Task: estimate the r2SCAN result for Y2VO5 (C2/c, no. 15).
Answer: length of lattice vector a 15.05 angstrom, unit-cell edge length b 6.830 angstrom, unit cell dimension c 10.26 angstrom and β angle of the conventional unit cell 121.7 °

Q: What does r2SCAN+D3(BJ) give for Hf2NbS3Te3 (P3m1, no. 156)?
A: The length of lattice vector a is 3.683 angstrom and the unit cell dimension c is 19.18 angstrom.